MnTi3V2(PO4)6 in R3 was studied in r²SCAN+U, where its on-site magnetic moment m_Mn equals -4.13 μB.